{"compound": "Cu2Ag2Al3", "space_group": "P1, No. 1", "method": "HSE06", "formation energy per atom [eV atom⁻¹]": -0.06}
{"compound": "Mn2Rh6B", "space_group": "Fm-3m", "method": "r²SCAN", "formation energy per atom [eV atom⁻¹]": -0.32}
{"compound": "Y2Ge5", "space_group": "Pmmn, No. 59", "method": "r²SCAN", "formation energy per atom [eV atom⁻¹]": -0.56}
{"compound": "Sc2CuC2", "space_group": "C2/m, No. 12", "method": "r²SCAN", "formation energy per atom [eV atom⁻¹]": -0.28}
{"compound": "Pb3TiO5", "space_group": "P21, No. 4", "method": "HSE06", "formation energy per atom [eV atom⁻¹]": -1.78}
{"compound": "keatite (silica)", "method": "AM05", "remark": "doubtful: it includes the strain energy of another functional's geometry", "formation energy per atom [eV atom⁻¹]": -2.64, "observed": "SiO2 (quartz, P3121): formation enthalpy -217.5 kcal/mol (298 K)"}
{"compound": "Hf2TiSnS6Se2", "space_group": "Cm, No. 8", "method": "r2SCAN+D3(BJ)", "formation energy per atom [eV atom⁻¹]": -1.36}
{"compound": "AgMnZrS4", "space_group": "Imma", "method": "MACE-MPA-0 (machine-learned potential)", "remark": "not the ground state", "formation energy per atom [eV atom⁻¹]": -0.87}
{"compound": "Y3Sc2InN6", "space_group": "C2/m, No. 12", "method": "PBEsol", "formation energy per atom [eV atom⁻¹]": -1.52}
{"compound": "Y2OIBr", "space_group": "C2/m, No. 12", "method": "rev-vdW-DF2", "formation energy per atom [eV atom⁻¹]": -2.36}
{"compound": "α-RuP4", "space_group": "P21/c", "method": "HSE06", "formation energy per atom [eV atom⁻¹]": -0.61}
{"compound": "Pd8AuIn2", "space_group": "C2/m", "method": "PET-MAD-S 1.6 (machine-learned potential)", "formation energy per atom [eV atom⁻¹]": -0.35}
{"compound": "MnSnSe4", "space_group": "P2/m, No. 10", "method": "LDA", "remark": "doubtful: it includes the strain energy of another functional's geometry", "formation energy per atom [eV atom⁻¹]": -0.27}
{"compound": "AuAlSeS", "space_group": "Cm, No. 8", "method": "HSE06", "formation energy per atom [eV atom⁻¹]": -0.74}
{"compound": "Zr2Ti2Te3Se4S", "space_group": "Pm", "method": "MACE-MPA-0 (machine-learned potential)", "remark": "doubtful: it includes the strain energy of another functional's geometry", "formation energy per atom [eV atom⁻¹]": -1.09}
{"compound": "LiCo6Ge6", "space_group": "P6/mmm, No. 191", "method": "MACE-MPA-0 (machine-learned potential)", "formation energy per atom [eV atom⁻¹]": -0.26}
{"compound": "Ga3N2P", "space_group": "C2", "method": "HSE06", "formation energy per atom [eV atom⁻¹]": -0.39}
{"compound": "Ti7PtAg4", "space_group": "C2/m, No. 12", "method": "LDA", "remark": "doubtful: it includes the strain energy of another functional's geometry", "formation energy per atom [eV atom⁻¹]": -0.09}
{"compound": "Y3InO", "space_group": "P63/mmc", "method": "HSE06", "formation energy per atom [eV atom⁻¹]": -1.47}
{"compound": "Ca3Ag6SnSi5", "space_group": "Fmm2", "method": "PBEsol", "formation energy per atom [eV atom⁻¹]": -0.34}
{"compound": "ScPtGa", "space_group": "Pnma, No. 62", "method": "r²SCAN", "formation energy per atom [eV atom⁻¹]": -1.17}
{"compound": "Ta2NbW5", "space_group": "P2/m, No. 10", "method": "BLYP", "remark": "doubtful: it includes the strain energy of another functional's geometry", "formation energy per atom [eV atom⁻¹]": -0.05}
{"compound": "Ti3S4Te2", "space_group": "C2/m, No. 12", "method": "HSE06+D3(BJ)", "formation energy per atom [eV atom⁻¹]": -1.31}
{"compound": "TaTiCo3Ru3", "space_group": "Pm", "method": "HSE06", "remark": "doubtful: it includes the strain energy of another functional's geometry", "formation energy per atom [eV atom⁻¹]": 0.09}
{"compound": "Y2Ga2Se", "space_group": "R-3m, No. 166", "method": "LDA", "remark": "doubtful: it includes the strain energy of another functional's geometry", "formation energy per atom [eV atom⁻¹]": -1.26}
{"compound": "Al10AsP7Sb2", "space_group": "Pm, No. 6", "method": "PET-OMat-S (machine-learned potential)", "formation energy per atom [eV atom⁻¹]": -0.27}
{"compound": "Zr3NbTe8", "space_group": "R-3m, No. 166", "method": "r2SCAN+D3(BJ)", "formation energy per atom [eV atom⁻¹]": -0.89}
{"compound": "Ti2NbSn", "space_group": "Ama2, No. 40", "method": "N12", "remark": "doubtful: it includes the strain energy of another functional's geometry", "formation energy per atom [eV atom⁻¹]": -0.35}
{"compound": "Ti3Co2RuSi3", "space_group": "Amm2, No. 38", "method": "HSE06", "remark": "doubtful: it includes the strain energy of another functional's geometry", "formation energy per atom [eV atom⁻¹]": -0.75}
{"compound": "tantalum monoxide", "space_group": "Pm-3m, No. 221", "method": "AM05", "remark": "doubtful: it includes the strain energy of another functional's geometry", "formation energy per atom [eV atom⁻¹]": -2.03}
{"compound": "Lu3InO6", "space_group": "R-3, No. 148", "method": "PBEsol", "formation energy per atom [eV atom⁻¹]": -3.13}
{"compound": "Sc2Ag2HfZrS8", "space_group": "C2/m", "method": "PBEsol", "formation energy per atom [eV atom⁻¹]": -1.43}